Calculated properties

According to PBEsol on r2SCAN geometries, one impact of a neutral 15 eV Ar atom on pristine Si(100) in the p(2×2) asymmetric-dimer structure (0° off normal, aimed 0.1 Å from the uppermost Si, initial line of flight 0.10 Å from top Si and 1.82 Å from Si at depth 1.4 Å, T_sub = 0 K) (remark: not checked against measurements; one trajectory, not a mean; too near zero to tell its sign) has a residual energy change ΔE (relaxed slab and departed species at rest minus unperturbed slab and free projectile) of 0.03 eV.